Simulation summary

Crystal & Space group & Theory & Result \\
\hline
trigonal In3AlN4 & P3m1 & GGA-PBE & elastic constant C33 241.9 GPa; elastic constant C44 49.17 GPa; VRH Poisson's ratio 0.304; Vickers hardness (empirical model) 8.616 GPa; longitudinal wave velocity of the polycrystalline aggregate 5.856 km/s; transverse sound velocity vt of the polycrystalline aggregate 3.105 km/s \\
hexagonal W3MoSe8 & P-6m2 & rVV10 & elastic constant C33 55.89 GPa; elastic constant C44 14.33 GPa \\